DFT results

crystal; symmetry; case; theory; remark; result
monoclinic In3Ga3As4Sb2; Pm, #6; Se at the As position (SeAs) (site 4 of 4), 1 out of 8; HSE06 hybrid DFT; -; theoretical highest occupied to lowest unoccupied eigenvalue gap 0.000 eV
monoclinic In5GaAs5Sb; Cm, #8; S at the As position (SAs) (site 1 of 5), 1 out of 15; r2SCAN meta-GGA; -; theoretical highest occupied to lowest unoccupied eigenvalue gap 0.000 eV
CuSiO3; Pmma; Li substituting for Si, 25% Li; PBE0; "not the ground state; doubtful: the k-mesh, or the interpolation on it, may be too coarse"; theoretical highest occupied to lowest unoccupied eigenvalue gap 0.327 eV
Ga7AsSb6; Imm2; -; DFT (PBEsol); -; theoretical highest occupied to lowest unoccupied eigenvalue gap 0.000 eV
cubic SrTiF6 (strontium hexafluorotitanate); Fm-3m, #225; vanadium at the Ti position, 1 out of 4; PBEsol0; -; "theoretical highest occupied to lowest unoccupied eigenvalue gap 3.986 eV; cell spin magnetic moment 1 Bohr magnetons; largest local magnetic moment (spin contribution) 0.955 Bohr magnetons"
cubic Mn2CoAl; F-43m, #216; Pb at the Al position (PbAl), 1 out of 8; HSEsol; doubtful: the moment doesn't fit the electron count, so bands are partly filled on this k-mesh; "theoretical highest occupied to lowest unoccupied eigenvalue gap 0.000 eV; cell spin magnetic moment 65.75 Bohr magnetons; largest local magnetic moment (spin contribution) 3.770 Bohr magnetons"
rhombohedral Sc3BPb; R-3m, #166; Mg at the Pb position (MgPb), 1 out of 7; CAM-B3LYP; doubtful: the moment doesn't fit the electron count, so bands are partly filled on this k-mesh; "theoretical highest occupied to lowest unoccupied eigenvalue gap 0.000 eV; cell spin magnetic moment 0.999 Bohr magnetons; largest local magnetic moment (spin contribution) 0.039 Bohr magnetons"
cubic Ta3Al2C; P4132, #213; Na at the Al position (NaAl), 1 out of 8; HSE06 hybrid DFT; -; theoretical highest occupied to lowest unoccupied eigenvalue gap 0.000 eV